First-principles data

When Sr3CoTaO7 (Fmm2) is calculated with r2SCAN+U, the largest spin moment within a sphere is 2.91 μB.
We ran r2SCAN on Sc10As3P3 (P-62m) and found that its largest spin moment within a sphere is 0.23 μB, its mean spin splitting in the top 1 eV of filled states is 0.002 eV, its mean spin splitting in the bottom 1 eV of empty states is 0.003 eV, its largest spin polarisation of a current is 0.0 % and its best other order less best altermagnet is 1.2 meV per magnetic atom.
We ran r2SCAN+U on NaLaCoWO6 (P21) and found that its largest spin moment within a sphere is 2.61 μB and its best other order less best altermagnet is -3.5 meV per magnetic atom.
We ran r2SCAN on Ti6SnSb (Amm2) and found that its largest spin moment within a sphere is 0.77 μB.
When La3P2 (R-3m) is calculated with r2SCAN+rVV10, the largest spin moment within a sphere is 0.25 μB.
We ran r2SCAN+rVV10 on VSbSe4 (C2/m) and found that its largest spin moment within a sphere is 1.53 μB.
We ran r2SCAN+rVV10 on BaAgCmSe3 (Cmcm) and found that its largest spin moment within a sphere is 6.75 μB and its best other order less best altermagnet is -2.0 meV per magnetic atom.
When HfCo6Ga5 (Cmmm) is calculated with r2SCAN, the largest spin moment within a sphere is 0.91 μB.
When cesium ruthenate (Pnma) is calculated with r2SCAN, the largest spin moment within a sphere is 0.79 μB and the best other order less best altermagnet is -1.3 meV per magnetic atom.
We ran r2SCAN+U on Mg14CoFeO16 (Pmmm) and found that its largest spin moment within a sphere is 3.42 μB.
We ran r2SCAN on FeNi9Sb2 (P4/mmm) and found that its largest spin moment within a sphere is 3.25 μB.
When ZnNiO2 (R-3m) is calculated with r2SCAN+U, the largest spin moment within a sphere is 1.69 μB.
When AgPb2PuO6 (R3) is calculated with r2SCAN+U, the largest spin moment within a sphere is 1.40 μB.
We ran r2SCAN+U on AlV2F9 (P-3m1) and found that its largest spin moment within a sphere is 1.53 μB.
We ran r2SCAN on Ra2GdAg5S6 (C2/m) and found that its largest spin moment within a sphere is 6.96 μB.
We ran r2SCAN on Ti2CrPd9 (P4/mmm) and found that its largest spin moment within a sphere is 3.52 μB.
We ran r2SCAN on MgRu2O6 (P4_2/mnm) and found that its largest spin moment within a sphere is 1.26 μB and its best other order less best altermagnet is -92 meV per magnetic atom.
We ran r2SCAN on Ti2NiB2 (Cmmm) and found that its largest spin moment within a sphere is 0.23 μB.
When CaGdAgS3 (C2/m) is calculated with r2SCAN, the largest spin moment within a sphere is 6.96 μB.
When sodium cobalt phosphate (Pnma) is calculated with r2SCAN+U, the largest spin moment within a sphere is 2.59 μB, the mean spin splitting in the top 1 eV of filled states is 0.015 eV, the mean spin splitting in the bottom 1 eV of empty states is 0.004 eV and the best other order less best altermagnet is 0.8 meV per magnetic atom.
When Zr3TaFe4 (P4/mmm) is calculated with r2SCAN, the largest spin moment within a sphere is 1.49 μB.
We ran r2SCAN+U on CsFe2P5O16 (Pc) and found that its largest spin moment within a sphere is 4.05 μB, its mean spin splitting in the top 1 eV of filled states is 0.011 eV, its mean spin splitting in the bottom 1 eV of empty states is 0.00 eV and its best other order less best altermagnet is 1.5 meV per magnetic atom.
When Ba2Fe3HP6O22 (P-1) is calculated with r2SCAN+U, the largest spin moment within a sphere is 4.06 μB.
We ran r2SCAN+rVV10 on KCeMnTe3 (Cmcm) and found that its largest spin moment within a sphere is 4.28 μB and its best other order less best altermagnet is -9.0 meV per magnetic atom.
When CePtIn4 (Cmcm) is calculated with r2SCAN, the largest spin moment within a sphere is 1.06 μB.
We ran r2SCAN+U on Sr2ScWO6 (P2_1/c) and found that its largest spin moment within a sphere is 0.42 μB and its best other order less best altermagnet is -8.9 meV per magnetic atom.
When C10H10Br4MnN2 (C2/c) is calculated with r2SCAN+rVV10, the largest spin moment within a sphere is 4.48 μB.
When Y2MgRu2 (Immm) is calculated with r2SCAN, the largest spin moment within a sphere is 0.42 μB.
We ran r2SCAN on TiVCu4Al2 (P4/mmm) and found that its largest spin moment within a sphere is 2.01 μB.
When Sr2InUS6 (R3) is calculated with r2SCAN+rVV10, the largest spin moment within a sphere is 1.18 μB.
When Y3Co2Sn4 (C2/m) is calculated with r2SCAN, the largest spin moment within a sphere is 1.53 μB.
When V2PdN (Pmmn) is calculated with r2SCAN, the largest spin moment within a sphere is 0.82 μB.